Calculated properties

CaZn₂Al₂ (I4/mmm, No. 139)
functional: DFT-r2SCAN
total magnetic moment per atom: 0.00 Bohr magnetons per atom